gas-phase oxidative-addition pathway from PtCl₂(CO)₂ + Cl₂ to PtCl₄(CO)₂
functional: PBE0-D3(BJ)//ωB97X-D3(BJ)
remark: the same calculation in ωB97M-V missed its lab check on transition metals' reaction enthalpies; the path may end in a higher isomer of the product
reaction enthalpy ΔHr (298 K): -13.2 kJ/mol

the gas-phase reaction Si(OCH3)3(CH2CH2CH3) + SiCl(OSiH3)3 → SiCl(OCH3)2(CH2CH2CH3) + Si(OCH3)(OSiH3)3, second reactant: a molecular model of a chloride; surface modeled: silica
functional: ωB97M-V//ωB97X-D3(BJ)
remark: not checked against measurements
reaction enthalpy ΔHr (298 K): -15.5 kJ/mol
Gibbs free energy of the products relative to the reactants at 100 °C and 1 bar: -19.3 kJ/mol
Gibbs free energy of the products relative to the reactants at 200 °C and 1 bar: -20.2 kJ/mol
Gibbs free energy of the products relative to the reactants at 300 °C and 1 bar: -21.1 kJ/mol
Gibbs free energy of the products relative to the reactants at 400 °C and 1 bar: -21.9 kJ/mol

the gas-phase protolysis HfFI3 + HI → HfI4 + HF
functional: PW6B95-D3(BJ)//ωB97X-D3(BJ)
remark: the same calculation in ωB97M-V missed its lab check on transition metals' reaction enthalpies
reaction enthalpy ΔHr (298 K): 31.3 kJ/mol

the gas-phase ligand exchange WH3(O)Cl + AlH3 → WH4(O) + AlH2Cl
functional: PBE0-D3(BJ)//ωB97X-D3(BJ)
remark: not checked against measurements
reaction enthalpy ΔHr (298 K): 33.1 kJ/mol

abstraction reaction SiH(CH₃)₃ + CF₃ → SiH(CH₂)(CH₃)₂ + CHF₃ in the gas phase
functional: r2SCAN-D4//ωB97X-D3(BJ)
reaction enthalpy ΔHr (298 K): -15.4 kJ/mol

ligand-exchange pathway from IrCl(CO)₃ + AlI₃ to IrI(CO)₃ + AlClI₂ in the gas phase
functional: PBE0-D3(BJ)//ωB97X-D3(BJ)
remark: not checked against measurements
reaction enthalpy ΔHr (298 K): -44.0 kJ/mol

gas-phase silylation reaction Pt(CH₃)₂(cod) + Si₂Cl₆ ⟶ Pt(SiCl₃)(CH₃)(cod) + SiCl₃CH₃, cod: 1,5-cyclooctadiene
functional: PW6B95-D3(BJ)//ωB97X-D3(BJ)
remark: not checked against measurements
reaction enthalpy ΔHr (298 K): -154.5 kJ/mol

vapor-phase conversion of Pt(CH₃)₂(CO) and N₂O to PtO(CH₃)₂(CO) and N₂ via oxygen transfer
functional: r2SCAN-D4//ωB97X-D3(BJ)
remark: the same calculation in ωB97M-V missed its lab check on transition metals' reaction enthalpies
reaction enthalpy ΔHr (298 K): -58.0 kJ/mol

the gas-phase addition MoO2(acac)2 + N2H4 → MoO(NH2NH)(acac)2(OH), acac: acetylacetonate
functional: ωB97M-V//ωB97X-D3(BJ)
remark: not checked against measurements
reaction enthalpy ΔHr (298 K): -12.9 kJ/mol
Gibbs free energy of the products relative to the reactants at 100 °C and 1 bar: 54.4 kJ/mol
Gibbs free energy of the products relative to the reactants at 200 °C and 1 bar: 72.5 kJ/mol
Gibbs free energy of the products relative to the reactants at 300 °C and 1 bar: 90.4 kJ/mol
Gibbs free energy of the products relative to the reactants at 400 °C and 1 bar: 108.2 kJ/mol

(EtCp)Rh(CO)2 + PH₃ gas-phase protolysis to Rh(PH₂)(CO)₂ + EtCpH, EtCpH: 1-ethylcyclopentadiene
functional: r2SCAN-D4//ωB97X-D3(BJ)
remark: the same calculation in ωB97M-V missed its lab check on transition metals' reaction enthalpies
reaction enthalpy ΔHr (298 K): 137.1 kJ/mol

the gas-phase protolysis InCl3 + HN(CH3)2 → In(N(CH3)2)Cl2 + HCl
functional: PBE0-D3(BJ)//ωB97X-D3(BJ)
reaction enthalpy ΔHr (298 K): 88.2 kJ/mol

gas-phase reaction In(CH₃O)F₂ + CH₃OH → In(CH₃O)₂F + HF
functional: CCSD(T)//ωB97X-D3(BJ)
reaction enthalpy ΔHr (298 K): 19.9 kJ/mol

gas-phase reaction Rh(NH₂)F₅ + NH₃ → Rh(NH₂)₂F₄ + HF
functional: PW6B95-D3(BJ)//ωB97X-D3(BJ)
remark: the same calculation in ωB97M-V missed its lab check on transition metals' reaction enthalpies; spin-contaminated
reaction enthalpy ΔHr (298 K): -133.4 kJ/mol

gas-phase protolysis PtH(CH3)(cod) + H2 → PtH2(cod) + CH4, cod: 1,5-cyclooctadiene
functional: ωB97M-V//ωB97X-D3(BJ)
remark: this method missed its lab check on transition metals' reaction enthalpies
reaction enthalpy ΔHr (298 K): -59.4 kJ/mol
Gibbs free energy of the products relative to the reactants at 100 °C and 1 bar: -65.3 kJ/mol
Gibbs free energy of the products relative to the reactants at 200 °C and 1 bar: -66.6 kJ/mol
Gibbs free energy of the products relative to the reactants at 300 °C and 1 bar: -67.5 kJ/mol
Gibbs free energy of the products relative to the reactants at 400 °C and 1 bar: -68.2 kJ/mol

gas-phase exchange reaction of (TMEDA)NiCl₂ with SiH(CH₃)₃ yielding (TMEDA)NiHCl and SiCl(CH₃)₃, tmeda: tetramethylethylenediamine
functional: r2SCAN-D4//ωB97X-D3(BJ)
remark: not checked against measurements; a ground state's spin is unsure
reaction enthalpy ΔHr (298 K): 51.1 kJ/mol

gas-phase reaction HfCpCl3 + Si(NH2)(OSiH3)3 → Hf(NHSi(OSiH3)3)CpCl2 + HCl, second reactant: a molecular model of an amino group on oxide; surface modeled: silicon oxynitride
functional: ωB97M-V//ωB97X-D3(BJ)
remark: not checked against measurements; the new group bends back onto the metal, which a surface may not allow
reaction enthalpy ΔHr (298 K): 42.8 kJ/mol
Gibbs free energy of the products relative to the reactants at 100 °C and 1 bar: 75.7 kJ/mol
Gibbs free energy of the products relative to the reactants at 200 °C and 1 bar: 84.3 kJ/mol
Gibbs free energy of the products relative to the reactants at 300 °C and 1 bar: 92.9 kJ/mol
Gibbs free energy of the products relative to the reactants at 400 °C and 1 bar: 101.3 kJ/mol

gas-phase protolysis TaH3Cp2 + CH3SH → TaH2(CH3S)Cp2 + H2
functional: r2SCAN-D4//ωB97X-D3(BJ)
remark: the same calculation in ωB97M-V missed its lab check on transition metals' reaction enthalpies
reaction enthalpy ΔHr (298 K): -50.9 kJ/mol

gas-phase abstraction Ru(cymene)(tmm) + CH₃ → Ru(cyclo[C(CH(CH₃)₂)CHCHC(CH₂)CHCH])(tmm) + CH₄, cymene: p-cymene, tmm: trimethylenemethane
functional: ωB97M-V//ωB97X-D3(BJ)
remark: this method missed its lab check on transition metals' reaction enthalpies
reaction enthalpy ΔHr (298 K): -54.0 kJ/mol
Gibbs free energy of the products relative to the reactants at 100 °C and 1 bar: -49.1 kJ/mol
Gibbs free energy of the products relative to the reactants at 200 °C and 1 bar: -47.9 kJ/mol
Gibbs free energy of the products relative to the reactants at 300 °C and 1 bar: -46.5 kJ/mol
Gibbs free energy of the products relative to the reactants at 400 °C and 1 bar: -45.2 kJ/mol

the gas-phase abstraction AlH(CH3)2 + O → AlH(CH2)(CH3) + OH
functional: CCSD(T)//ωB97X-D3(BJ)
reaction enthalpy ΔHr (298 K): -17.2 kJ/mol

gas-phase reaction Al(C₂H₅)₃ + PH₃ → Al(C₂H₅)₂(PH₂) + C₂H₆
functional: PBE0-D3(BJ)//ωB97X-D3(BJ)
reaction enthalpy ΔHr (298 K): -67.7 kJ/mol

the gas-phase protolysis Hf(CH3O)4 + HBr → Hf(CH3O)3Br + CH3OH
functional: PW6B95-D3(BJ)//ωB97X-D3(BJ)
remark: the same calculation in ωB97M-V missed its lab check on transition metals' reaction enthalpies
reaction enthalpy ΔHr (298 K): -38.9 kJ/mol

ligand-exchange pathway from Sn(CH₃)₄ + SiH₂Cl₂ to Sn(CH₃)₃Cl + SiH₂ClCH₃ in the gas phase
functional: CCSD(T)//ωB97X-D3(BJ)
remark: not checked against measurements
reaction enthalpy ΔHr (298 K): -38.2 kJ/mol

gas-phase reaction CH3CH2N(CH3)CH3 → N(CH3)2 + C2H5
functional: CCSD(T)//PBE0-D3(BJ)
heat of reaction, ΔH, at 298 K: 327.2 kJ/mol

gas-phase oxidative addition Pt(acac)2 + CH3OH → PtH(CH3O)(acac)2, acac: acetylacetonate
functional: PBE0-D3(BJ)//ωB97X-D3(BJ)
remark: the same calculation in ωB97M-V missed its lab check on transition metals' reaction enthalpies
reaction enthalpy ΔHr (298 K): 93.5 kJ/mol

gas-phase protolysis TaH3Cp2 + CH3OH → TaH2(CH3O)Cp2 + H2
functional: r2SCAN-D4//ωB97X-D3(BJ)
remark: the same calculation in ωB97M-V missed its lab check on transition metals' reaction enthalpies
reaction enthalpy ΔHr (298 K): -30.5 kJ/mol

gas-phase abstraction Ru(C6H6)(chd) + Br → Ru(cyclo[CH2CHCHCHCHCH])(C6H6) + HBr, chd: 1,3-cyclohexadiene
functional: PBE0-D3(BJ)//ωB97X-D3(BJ)
remark: the same calculation in ωB97M-V missed its lab check on transition metals' reaction enthalpies
reaction enthalpy ΔHr (298 K): -10.0 kJ/mol

gas-phase protolysis Ni(Me-amd)2 + HI → Ni(Me-amd)I + HMe-amd, HMe-amd: N,N'-dimethylacetamidine, Me-amd: N,N'-dimethylacetamidinate
functional: r2SCAN-D4//ωB97X-D3(BJ)
remark: the same calculation in ωB97M-V missed its lab check on transition metals' reaction enthalpies
reaction enthalpy ΔHr (298 K): -36.0 kJ/mol

gas-phase reaction W(NH₂)Cl₅ + NH₃ → W(NH₂)₂Cl₄ + HCl
functional: PW6B95-D3(BJ)//ωB97X-D3(BJ)
remark: the same calculation in ωB97M-V missed its lab check on transition metals' reaction enthalpies
reaction enthalpy ΔHr (298 K): -0.9 kJ/mol

the gas-phase abstraction SiH2I2 + CF3 → SiHI2 + CHF3
functional: PW6B95-D3(BJ)//ωB97X-D3(BJ)
reaction enthalpy ΔHr (298 K): -81.5 kJ/mol

the gas-phase ligand exchange RuHF4 + SiH4 → RuH2F3 + SiH3F
functional: CCSD(T)//ωB97X-D3(BJ)
remark: not checked against measurements; a species has a lower, rearranged form; a species is a high-lying doublet, not what would really form
reaction enthalpy ΔHr (298 K): -36.0 kJ/mol

gas-phase reaction Hf(MeCp)2(CH3)2 + cyclo[OSiH2OSiH2] → Hf(OSiH2OSiH2(cyclo[C(CH3)CHCHCHCH]))(MeCp)(CH3)2, second reactant: a molecular model of a siloxane ring of two Si; surface modeled: silica
functional: PW6B95-D3(BJ)//ωB97X-D3(BJ)
remark: not checked against measurements
reaction enthalpy ΔHr (298 K): -40.2 kJ/mol

ligand-exchange pathway from MoO₂Cl₂ + Ga(CH₃)₃ to MoO₂(CH₃)Cl + Ga(CH₃)₂Cl in the gas phase
functional: r2SCAN-D4//ωB97X-D3(BJ)
remark: not checked against measurements
reaction enthalpy ΔHr (298 K): -26.6 kJ/mol